formula  space group  functional  result
Cs2VTeSe2  C2/m  r²SCAN+rVV10  atomic volume 39 A^3/atom
CsLaZn2Cl8  R-3  r²SCAN+rVV10  principal EFG component Vzz at the Cs site 2.32 ×10²¹ V/m²; Cs-site field-gradient asymmetry parameter 0.00; unsigned quadrupole coupling constant (QCC) of Cs 0.192 MHz; frequency of the uppermost Cs NQR line 0.041 MHz; principal EFG component Vzz at the La site -1.17 ×10²¹ V/m²; La-site field-gradient asymmetry parameter 0.00
Tl3BiSb2Te6  C2/m  HSE06  computed smallest valence-to-conduction band separation at the same k-point 0.40 eV; computed Eg (with SOC) 0.16 eV; computed Eg^dir (with SOC) 0.16 eV
KGaCl4  Pnna  r²SCAN+rVV10  convex hull distance ΔE_hull 0.0 meV per atom; E_coh 3.33 eV atom⁻¹; ρ_calc 2.50 g/cm^3
SrLa2YS4  P2/m  r2SCAN  ε″ (interband, 3 eV) 0.96; ε″ (interband, 5 eV) 4.2
CuSnTeO6  C2/c  r²SCAN+U  Te 5s electron count per atom (filled states) 0.7; occupied Te 5s band centre relative to the VBM -9.65 eV; Te 5p electron count per atom (filled states) 1.2; occupied Te 5p band centre relative to the VBM -5.42 eV; O 2p electron count per atom (filled states) 5.0; occupied O 2p band centre relative to the VBM -2.67 eV
NaNpBr5  C2/c  r²SCAN+rVV10  convex hull distance ΔE_hull 48 meV per atom; E_coh 3.54 eV atom⁻¹; ρ_calc 4.66 g/cm^3; DFT+SOC formation energy -1.614 eV atom⁻¹
SrMnIrSi2  I-4m2  r2SCAN  unscreened Drude plasma energy 3.58 eV; smallest eigenvalue of the unscreened plasma frequency tensor 3.44 eV; position of the lowest plasmon resonance 16.10 eV; solar energy absorption of an opaque layer 51 %; fraction of daylight transmitted by a 10-nm-thick film 29 %; bandwidth of hyperbolic dispersion 0.00 eV